Computed values

We ran r2SCAN on Sr2Ir in No. 225 (remark: doubtful: the average over energy may be far from the value at the Fermi level itself, and can even change the other way) and found that its density of states within about 0.2 eV of the Fermi level is 0.886 states/eV per atom.
When LaYPS in No. 160 is calculated with rMS-RPBEl, the density of states within about 0.2 eV of the Fermi level is 0.343 states/eV per atom and the mean Fermi velocity is 6.824 10⁵ m/s.
When LaRh2PtB in P4/mmm is calculated with optB88-vdW, the density of states within about 0.2 eV of the Fermi level is 0.195 states/eV per atom.
When La2PdZnAs2O2 in No. 115 (+2.4% (110) biaxial strain, out-of-plane dimension fixed) is calculated with HLE17, the density of states within about 0.2 eV of the Fermi level is 0.534 states/eV per atom.
We ran PBEsol on ScZrGe2As2 in No. 99 and found that its density of states within about 0.2 eV of the Fermi level is 0.504 states/eV per atom.
We ran r²SCAN+SOC on ScRh2NiB in No. 123 and found that its density of states within about 0.2 eV of the Fermi level is 0.056 states/eV per atom.
We ran HSE03+SOC on BaAu2Bi2 in No. 11 and found that its density of states within about 0.2 eV of the Fermi level is 0.266 states/eV per atom.
When WPt5Al4 in No. 123 is calculated with PBEsol, the density of states within about 0.2 eV of the Fermi level is 0.526 states/eV per atom, the shear modulus (Hill average) is 67.53 GPa, the Young's modulus (Hill average) is 184.2 GPa, the elastic constant C11 is 315.4 GPa, the elastic constant C12 is 150.3 GPa and the elastic constant C13 is 204.8 GPa.
We ran AM05 on BaRhAl2 in No. 166 and found that its density of states within about 0.2 eV of the Fermi level is 0.751 states/eV per atom and its mean Fermi velocity is 4.943 10⁵ m/s.
We ran LAK on ZrMoZn4 in F-43m (+1% biaxial strain in the (111) plane, other dimensions held) and found that its density of states within about 0.2 eV of the Fermi level is 0.408 states/eV per atom.
When ZrTiTe4 in No. 12 (at a pressure of 1 GPa) is calculated with r²SCAN+D3(BJ), the density of states within about 0.2 eV of the Fermi level is 0.324 states/eV per atom.
We ran rev-vdW-DF2 on Nb5W in C2/m and found that its density of states within about 0.2 eV of the Fermi level is 1.245 states/eV per atom.
We ran HSE06 on Sn2GeSi in No. 25 ([010] axis strained uniaxially by -1.5%) and found that its density of states within about 0.2 eV of the Fermi level is 0.017 states/eV per atom.
We ran r2SCAN on Ru7Al in No. 187 and found that its density of states within about 0.2 eV of the Fermi level is 0.755 states/eV per atom.
We ran WC on Mg2CuIn in No. 65 and found that its density of states within about 0.2 eV of the Fermi level is 0.292 states/eV per atom and its mean Fermi velocity is 10.06 10⁵ m/s.
When Ru2NiCu in No. 166 is calculated with HISS, the density of states within about 0.2 eV of the Fermi level is 0.750 states/eV per atom and the mean Fermi velocity is 5.077 10⁵ m/s.
When ScPt2In in No. 123 is calculated with LDA, the density of states within about 0.2 eV of the Fermi level is 0.464 states/eV per atom and the mean Fermi velocity is 5.327 10⁵ m/s.
We ran LDA+SOC on Hf2WPd in No. 123 ([110] axis strained uniaxially by +4.5%) and found that its density of states within about 0.2 eV of the Fermi level is 0.731 states/eV per atom and its mean Fermi velocity is 3.625 10⁵ m/s.
We ran optPBE-vdW on LaCuAs in No. 194 and found that its density of states within about 0.2 eV of the Fermi level is 0.833 states/eV per atom.
We ran r2SCAN on Nb4Au in No. 87 and found that its density of states within about 0.2 eV of the Fermi level is 0.898 states/eV per atom.
We ran LDA on HfInSeS in No. 160 and found that its density of states within about 0.2 eV of the Fermi level is 0.426 states/eV per atom and its mean Fermi velocity is 4.953 10⁵ m/s.
When Cu3AgIn in No. 8 is calculated with PBEsol, the density of states within about 0.2 eV of the Fermi level is 0.281 states/eV per atom.
We ran HSE06 on PtLiZn in I4mm (on the lattice of PtAuZn) and found that its density of states within about 0.2 eV of the Fermi level is 0.225 states/eV per atom and its mean Fermi velocity is 9.863 10⁵ m/s.
When HfNi2P2 in No. 164 is calculated with vdW-DF3-opt2 (remark: doubtful: the average over energy may be far from the value at the Fermi level itself, and can even change the other way), the density of states within about 0.2 eV of the Fermi level is 0.746 states/eV per atom.